Ac₃Mg₂VO₉ (P3̄m1) by HSE06 hybrid DFT → computed least direct gap 2.57 eV, computed band gap with spin-orbit coupling 2.43 eV, computed least direct gap with spin-orbit coupling 2.48 eV
Ca₃GeSi₂O₉ (P1̄) by r2SCAN meta-GGA → computed least direct gap 5.28 eV
ZnMnIn₂Br₆ (P1) by HSE06 hybrid DFT → computed least direct gap 4.02 eV
K₃AlO₃ (C2/m) by HSE06 hybrid DFT → computed least direct gap 4.62 eV, computed band gap with spin-orbit coupling 4.60 eV
Tl₃Nd₂HoS₆ (C2/m) by HSE06 hybrid DFT (remark: 4f levels left out) → computed least direct gap 2.64 eV, computed band gap with spin-orbit coupling 2.13 eV, computed least direct gap with spin-orbit coupling 2.47 eV
NaTl₂AgSe₂ (Ibam) by r2SCAN+rVV10 → computed least direct gap 1.23 eV, computed band gap with spin-orbit coupling 0.83 eV
NaTl₃Te₂ (C2/m) by r2SCAN+rVV10 → computed least direct gap 1.17 eV, computed band gap with spin-orbit coupling 0.52 eV
NH₄ZnBr₃ (P1) by HSE06 hybrid DFT → computed least direct gap 4.71 eV, computed band gap with spin-orbit coupling 4.64 eV
ZnAlAsS (R3m) by HSE06 hybrid DFT → computed least direct gap 2.27 eV, computed band gap with spin-orbit coupling 2.18 eV
KTlFe2Br8 (P-1) by HSE06 hybrid DFT → computed least direct gap 2.96 eV, computed band gap with spin-orbit coupling 2.90 eV
SmSBr (Pmmn) by HSE06 hybrid DFT (remark: 4f levels left out) → computed least direct gap 3.69 eV
NaLaTc₂O₈ (I4̄) by HSE06 hybrid DFT → computed least direct gap 1.71 eV
Cs₃PrEr₂Te₆ (C2/m) by HSE06 hybrid DFT (remark: 4f levels left out) → computed least direct gap 2.50 eV, computed band gap with spin-orbit coupling 1.59 eV, computed least direct gap with spin-orbit coupling 2.37 eV
Ba₄P₂S (Fd3̄m) by HSE06 hybrid DFT → computed least direct gap 1.76 eV, computed band gap with spin-orbit coupling 1.74 eV
C3H5CuN4S (P21/c) by HSE06 hybrid DFT → computed least direct gap 3.79 eV, computed band gap with spin-orbit coupling 3.78 eV
KPbCeCl₆ (P3̄1c) by HSE06 hybrid DFT → computed least direct gap 4.86 eV